Calculated properties

formula & symmetry & case & functional & cubic anharmonicity of the forces at classical thermal amplitudes as a percentage of the harmonic term & four-phonon percentage of the total scattering rate of heat-carrying phonons & 100 × κ$_{C}$/(κ$_{P}$ + κ$_{C}$) \\
\hline
rhombohedral GaRhO$_{3}$ & R-3, no. 148 & at T = 300 K & r2SCAN & 13 & 4 & 2 \\
Zn3(BO3)(PO4) & Cm & at 300 K & r2SCAN & 14 & 25 & 28 \\
SrAl2TeO6 & C2/c & at 600 K & r2SCAN & 21 & 11 & 19 \\
monoclinic MnSn$_{2}$(BO$_{3}$)$_{2}$ & C2/m, no. 12 & at T = 600 K & r2SCAN+U+rVV10 & 21 & 15 & 19 \\